Calculated properties

Q: What does harmonic transition-state theory on RPBE//rev-vdW-DF2 give for SiH₃CH₃* ⟶ SiH₂CH₃* + H* on a 6.3 nm⁻² Cl-precovered, Si-terminated PtSi(011) surface (b < a < c) (A = 1.58 nm²) (remark: the surface itself rearranges)?
A: The common logarithm of the rate constant of the back reaction in s⁻¹ per site, at 300 °C and unit coverages is 9.1 and the log10(reaction probability per collision from the gas) at 300 °C, site blocking by the layer ignored is -17.1.

Q: What does harmonic transition-state theory on rev-vdW-DF2 give for SiHCl₃* → SiHCl₂* + Cl* on Co/Si-terminated CoSi(100) with 4.3 preadsorbed PF₃ per nm² (A = 1.17 nm²) (remark: this method missed its lab check on clean surfaces' barriers; the saddle has no imaginary mode on a rigid slab; an earlier saddle may be higher)?
A: The common logarithm of the rate constant of the back reaction in s⁻¹ per site, at 300 °C and unit coverages is -3.6 and the log10(reaction probability per collision from the gas) at 300 °C, site blocking by the layer ignored is -11.8.

Task: estimate the harmonic transition-state theory on r2SCAN+rVV10//rev-vdW-DF2 result for the reaction MoO2(CH3)I* → MoO2I* + CH3* on Mo(111) (remark: the same calculation in rev-vdW-DF2 missed its lab check on barriers; a pose with a barely broken bond is lower).
Answer: common logarithm of the rate constant of the back reaction in s⁻¹ per site, at 300 °C and unit coverages 9.4

Task: estimate the harmonic transition-state theory on optB88-vdW//rev-vdW-DF2 result for the reaction Rh(CH2CHCHCH2)(Cp)* + O* → Rh(Cp)* + CH2CHCH(CH2)O* on Rh(100) (remark: the same calculation in rev-vdW-DF2 missed its lab check on barriers; the saddle is only one stage's, and another may be higher; a lower path, on which other bonds change too, may exist; DFT didn't follow the whole path).
Answer: common logarithm of the rate constant of the back reaction in s⁻¹ per site, at 300 °C and unit coverages -6.8

Task: estimate the harmonic transition-state theory on RPBE//rev-vdW-DF2 result for the reaction dmap* → CH3N(CH3)CH2C(CH3)O* + H* on Al/Ni-terminated NiAl(110) precovered with 2.4 dmap per nm² (1.64 nm² cell, dmap: 1-dimethylamino-2-propoxide) (remark: the layer rearranges into a lower form than its reference; the layer has a lower arrangement that the search missed; the layer rearranges into a higher form than its reference, and a lower one may exist).
Answer: common logarithm of the rate constant of the back reaction in s⁻¹ per site, at 300 °C and unit coverages -3.8

Q: What does harmonic transition-state theory on RPBE//rev-vdW-DF2 give for the elementary step Al(CH₃CH(CH₂)CH₃)(CH₃)* → Al(CH₃)* + CH₃CH(CH₂)CH₃* on Al-terminated D0_23 ZrAl₃(110) (remark: no saddle, as the path falls straight to the products)?
A: The common logarithm of the rate constant of the back reaction in s⁻¹ per site, at 300 °C and unit coverages is 9.2.

Q: What does harmonic transition-state theory on optB88-vdW//rev-vdW-DF2 give for the reaction Sc(N(CH3)2)2* + H* → Sc(N(CH3)2)* + HN(CH3)2* on Sc/Si-terminated ScSi(010) (axes c < a < b) (remark: the same calculation in rev-vdW-DF2 missed its lab check on barriers; the saddle is only one stage's, and another may be higher; DFT didn't follow the whole path)?
A: The common logarithm of the rate constant of the back reaction in s⁻¹ per site, at 300 °C and unit coverages is 12.2.

Q: What does harmonic transition-state theory on RPBE//rev-vdW-DF2 give for the reaction SiCl3F* → SiCl3* + F* on Co/Si-terminated CoSi2(110) (remark: the path may rise further; only an estimate, as no saddle converged)?
A: The common logarithm of the rate constant of the back reaction in s⁻¹ per site, at 300 °C and unit coverages is 1.9 and the log10 of the reactive sticking coefficient at 300 °C is -14.4.